DFT results

Formula, Symmetry, System, Theory, Remark, Result
tetragonal InZn2Y2, P4/mbm, -, r2SCAN+rVV10, doubtful, DOS within ~0.2 eV of EF 0.613 states/eV per atom
rhombohedral InAgSeTe, R3m, -1.2% isotropic strain within the (0001) plane, r²SCAN, -, DOS within ~0.2 eV of EF 0.246 states/eV per atom; average Fermi velocity 3.237 10⁵ m/s; strain energy Es 2.224 meV atom⁻¹; ⟨σ∥⟩ (tension positive) -0.901 GPa
rhombohedral Ge2MnTe4, R-3m, -, DFT-LDA, -, DOS within ~0.2 eV of EF 0.555 states/eV per atom; electron spin polarization in an energy window around EF 13.84 %; maximum site-projected spin moment 3.264 μB
monoclinic Mo2La2C3, C2/m, fixed Y2Mo2C3 cell, BEEF-vdW, -, DOS within ~0.2 eV of EF 0.459 states/eV per atom
Cu2Te2Se, C2/m, on the lattice of Ag2Te2Se, BEEF-vdW, -, DOS within ~0.2 eV of EF 0.763 states/eV per atom
orthorhombic Mo4NiNb, Cmmm, fixed NbWMo4 cell, r²SCAN, -, DOS within ~0.2 eV of EF 1.169 states/eV per atom; Voigt–Reuss–Hill shear modulus 59.79 GPa; aggregate Young's modulus Y (VRH) 162.1 GPa; Poisson's ratio (Hill) 0.355; polycrystalline longitudinal sound velocity 5.364 km/s; aggregate shear-wave velocity VS 2.542 km/s
orthorhombic CuBaSO, Pmmm, uniaxial [001] strain of -1.5%, r²SCAN, -, DOS within ~0.2 eV of EF 0.342 states/eV per atom; average Fermi velocity 4.903 10⁵ m/s
orthorhombic Cu4Pd, Immm, -, BEEF-vdW, -, DOS within ~0.2 eV of EF 0.314 states/eV per atom
trigonal Ga3Co2, P-3m1, "uniaxial [0001] strain of +2%, laterally clamped", r²SCAN, -, DOS within ~0.2 eV of EF 0.821 states/eV per atom; strain energy Es 4.859 meV atom⁻¹; axial stress under uniaxial loading (tensile positive) 6.029 GPa
tetragonal IrAgCo4, P4/mmm, -, WC, -, DOS within ~0.2 eV of EF 1.305 states/eV per atom; electron spin polarization in an energy window around EF -35.99 %; maximum site-projected spin moment 1.743 μB
orthorhombic Pd5Co2Mn, Cmmm, -, DFT-LDA, -, DOS within ~0.2 eV of EF 1.071 states/eV per atom; electron spin polarization in an energy window around EF -60.61 %; maximum site-projected spin moment 3.661 μB
tetragonal MoZr2Ge2, P4/mbm, +2% isotropic strain within the (100) plane, GGA-PBEsol, "doubtful: the k-mesh, or the interpolation on it, may be too coarse", DOS within ~0.2 eV of EF 0.319 states/eV per atom